Computed values

According to HSE06 + spin-orbit coupling, GeAsSe (C2/m) has an intrinsic carrier density at 600 K of 3.2e+15 per cm³ and an intrinsic carrier density at 900 K of 2e+17 per cm³.